Cs1 Cu7 Sn8 [P-3m1] by LDA -> modulus of rigidity (G) 26 GPa, Young's modulus (Y) 69 GPa